Calculations on Cu2Ga2La in P4/nmm with DFT-r2SCAN yield an electrons per atom (filled shells, Ga 4s) of 1.2, a band centre from the Fermi level (filled shells, Ga 4s) of -6.28 eV, an electrons per atom (filled shells, Ga 4p) of 2.4 and a band centre from the Fermi level (filled shells, Ga 4p) of -2.46 eV.

With r²SCAN+rVV10, we obtain for C10H5Ag2N3O4 in Cc an electrons per atom (filled shells, N 2p) of 3.5, a band centre from the valence band top (filled shells, N 2p) of -5.00 eV, an electrons per atom (filled shells, H 1s) of 0.6 and a band centre from the valence band top (filled shells, H 1s) of -6.89 eV.

With DFT-r2SCAN, we obtain for Ti5CuSb3 in P63/mcm an electrons per atom (filled shells, Ti 3d) of 3.1, a band centre from the Fermi level (filled shells, Ti 3d) of -1.68 eV, an electrons per atom (filled shells, Cu 3d) of 9.6, a band centre from the Fermi level (filled shells, Cu 3d) of -3.39 eV, an electrons per atom (filled shells, Sb 5s) of 1.5 and a band centre from the Fermi level (filled shells, Sb 5s) of -10.52 eV.

With DFT-r2SCAN, we obtain for CuGaRhS4 in P4122 an electrons per atom (filled shells, Cu 3d) of 9.6, a band centre from the Fermi level (filled shells, Cu 3d) of -2.26 eV, an electrons per atom (filled shells, Ga 4s) of 1.0, a band centre from the Fermi level (filled shells, Ga 4s) of -7.00 eV, an electrons per atom (filled shells, Ga 4p) of 1.7 and an electrons per atom (filled shells, Rh 4d) of 7.8.